DFT results

- an interstitial O2 molecule in amorphous InGaZnO4 of low density (5.53 g/cm³), at a site beside a void where it rests at charge 0 as a triplet O2 molecule, with O bonded to no metal, and O bonded to no metal: HSE06 (relaxed in HSE06) (remark: a learned potential made the glass; not checked against measurements, and a related check on crystals missed; one site in one model) E_CBM - E(2-/0) 0.13 eV, E_CBM - E(-/0) -0.10 eV, E_CBM - E(2-/-) 0.37 eV